| Crystal | System | Functional | Remark | Result |
|---|---|---|---|---|
| Mo at the Σ = 9 (114)[1$\bar{1}$0] symmetric tilt grain boundary in fcc Ir | Ir-site substitution, solute areal density 0.8 nm⁻² | r2SCAN meta-GGA | a lower structure may exist | minimum Mo–Ir separation 2.65 Å; Bader charge on the molybdenum solute 1.23 e; Δδ$_{n}$ (normal expansion, relative to clean GB) 0.00 Å |
| reactant complex of the gas-phase abstraction ScCp2Cl + GeH3 → ScCp2 + GeH3Cl | multiplicity: doublet | ωB97M-V//ωB97X-D3(BJ) | not checked against measurements | enthalpy relative to the separated reactants at 298 K -30.5 kJ/mol |
| reaction Mo(CH2CHCH2)Cp(CO)2* + O* → Mo(cyclo[CCHCHCHCH])(CH2CHCH2)(CO)2* + OH* on Mo(110) precovered with 4.6 O per nm² | surface cell area 1.75 nm² | harmonic transition-state theory on rev-vdW-DF2 | this method missed its lab check on clean surfaces' barriers; the barrier may be too high, as the path starts above the reactants' lowest state; may be too fast, as any rise to the separated fragments isn't counted | log10(k$_{f}$/s⁻¹) at 200 °C, per site at unit coverages -8.7; log10(k$_{f}$/s⁻¹) at 300 °C, per site at unit coverages -5.1; log10(k$_{f}$/s⁻¹) at 400 °C, per site at unit coverages -2.5 |
| ferroelectric orthorhombic hafnium oxide | Y$_{Hf}$-La$_{Hf}$ associate, lowest formation energy configuration for each q | DD-r2SCAN | the pair may not be bound; not checked against measurements | relaxation volume in charge state -2 with the Fermi level at the valence band maximum 22.6 Å3; relaxation volume in charge state -2 with the Fermi level at the conduction band minimum 18.9 Å3; biaxial strain coefficient of the formation energy ((001) plane, tensile strain positive) in charge state -2, Fermi energy at the valence-band maximum -437 meV/%; formation energy change per unit tensile strain under [100] uniaxial stress, q = -2, E$_{F}$ at the valence band maximum -83 meV/% |